Computed values

Compound; Case; Method; Remark; net Ru growth per cycle at 200 °C [atoms/nm²]; net Ru growth per cycle at 300 °C [atoms/nm²]; net Ru growth per cycle at 400 °C [atoms/nm²]
three-step thermal Ru ALD (Ru(acac)3 → O2 → H2) on Ru(0001); doses: 10 Pa for 2 s then 100 Pa for 10 s then 100 Pa for 10 s, with 5 s purges, acac: acetylacetonate; a mean-field microkinetic model on r²SCAN+rVV10//rev-vdW-DF2 (worse than guessing on published processes); "this model missed its lab check; the model has no sink for the precursor's carbon, so any that stays limits growth; self-limited growth"; 0.71; 1.3; 1.2